Calculated properties

Task: estimate the ωB97M-V/SMD//B3LYP-D4 with 12 explicit outer waters result for the aqueous species Ru(NO$_{3}$)(H$_{2}$O)$_{5}$²⁺ (octahedral, doublet, ligand bound by 1 O; ligand, in any protonation state: nitrate).
Answer: combined IAO charge of all outer-sphere H2O molecules 0.72 e

Task: estimate the rev-vdW-DF2 result for the reaction (Cp)* → cyclo[CCHCHCHCH]* + H* on Ni-terminated δ-Ni2Si(100) (axes b < a < c) (remark: not checked against measurements).
Answer: ΔE of reaction with adsorbates at infinite separation 0.65 eV

Q: What does RPBE//rev-vdW-DF2 give for the reaction cyclo[CH(SiI3)CHCHCHCH]* → cyclo[CH(SiI2)CHCHCHCH]* + I* on Ru/Si-terminated CsCl-type RuSi(110) (remark: not checked against measurements)?
A: The ΔE of reaction with adsorbates at infinite separation is -1.21 eV.

Task: estimate the CCSD(T) with measured sublimation enthalpies and rev-vdW-DF2's formation energy of the solid result for the reaction 3 Rh(acac)(CO)2(g) + 4 SiH3N(CH3)2(g) → Rh3Si4(s) + 4 CH3NCH2(g) + 3 CH3CCH(g) + 3 CH2CO(g) + 6 CO(g) + 13/2 H2(g) + 3 H2O(g) (acac: acetylacetonate).
Answer: enthalpy of reaction at 298 K 9.31 eV

Q: What does a mean-field microkinetic model on RPBE//rev-vdW-DF2 (worse than guessing on published processes) give for thermal Mo ALD on Mo(110) using sequential pulses of CpMo(CO)2(NO), O$_{2}$ and H$_{2}$ (doses: 10 Pa for 2 s then 100 Pa for 10 s then 100 Pa for 10 s, with 5 s purges) (remark: this model missed its lab check; the model has no sink for the precursor's carbon, so any that stays limits growth; saturation is unsure, as dense layers rebuild the surface; self-limited growth)?
A: The net growth per cycle of molybdenum at a deposition temperature of 400 °C is 1.7 atoms/nm².

Q: What does ωB97X-D3(BJ) give for gaseous CuCp(NH3) (name: ammine(cyclopentadienyl)copper)?
A: The Hirshfeld charge q(Cu) is 0.30 e, the total Hirshfeld charge of the cyclopentadienyl group is -0.49 e and the Hirshfeld charge of the ammine ligand is 0.19 e.

Task: estimate the scalar-relativistic ωB97M-V result for a neutral Ar atom interacting with a neutral V atom in vacuum (lowest electronic state found, relative to the separate atoms) (remark: not checked against measurements).
Answer: E$_{int}$ at R = 1.1 Å 54.27 eV, E$_{int}$ at R = 1.2 Å 37.09 eV, E$_{int}$ at R = 1.3 Å 25.58 eV, E$_{int}$ at R = 1.4 Å 17.60 eV, E$_{int}$ at R = 1.5 Å 11.97 eV and E$_{int}$ at R = 1.6 Å 8.057 eV

Task: estimate the LDA result for Ba-alloyed SrTiO$_{3}$ perovskite with 1 Ba on the Sr sublattice per 4 formula units ((001) film clamped to the lattice of SrMoO3, space group Pm, pseudocubic axes a ≤ b, single domain at 0 K and fixed strain) (remark: the same calculation in r2SCAN+rVV10 missed its lab check; for one orientation of the dopants; the cell is polar, so this may be a frozen ferroelectric's response; omits the quantum motion that keeps real SrTiO3 non-polar).
Answer: minimum eigenvalue of the total (electronic + ionic) dielectric tensor 75.3, intermediate principal static relative permittivity 150 and highest principal value of the static permittivity tensor 172

Task: estimate the ωB97M-V without VV10//ωB97X-D3(BJ) result for gaseous Si(nPr)Cl3 (name: trichloro(propyl)silane) (remark: not checked against measurements).
Answer: mean static electronic polarisability 15.2 Å3

Task: estimate the LDA on r²SCAN+rVV10 geometries result for a free-standing (001) film of 6 cation layers cut from polar orthorhombic (Pca21) Hf0.5Zr0.5O2 (polar axis c, Hf and Zr in alternate planes, with 1 HCl taken up on each face per 26 Å² cell, faces named by its polarization as cut) (remark: not checked against measurements; the film left that phase as it relaxed, and what it became depends on the search).
Answer: slab energy in excess of the bulk crystal and free HCl at 0 K, divided by the total area of both surfaces 0.547 J m-2 and energy with respect to the bulk monoclinic (P21/c) phase and isolated HCl at 0 K 194.3 meV per cation

Task: estimate the r²SCAN result for N at the O position neighboring Cl at the O position in beta-gallium(III) oxide in C2/m, no. 12 (in its lowest form at each charge) (remark: the supercell may bias an open shell's anisotropy; not checked against measurements).
Answer: lowest principal elastic dipole moment at charge +1 and E$_{F}$ = E$_{v}$ (positive sign: defect expands the lattice) 11.3 eV, intermediate principal double-force moment of the defect (elastic dipole, positive = expansive), charge +1, Fermi level at the top of the valence band 14.9 eV and largest principal value of the elastic dipole tensor in charge state +1 with the Fermi level at the VBM (positive for lattice expansion) 15.1 eV

Task: estimate the ωB97M(2) with measured sublimation enthalpies result for the reaction RhCp(CO)2(g) + 5 HCOOH(g) → Rh(s) + 12 CO(g) + 15/2 H2(g) (remark: the same calculation in ωB97M-V missed its lab check).
Answer: enthalpy of reaction at 298 K 7.91 eV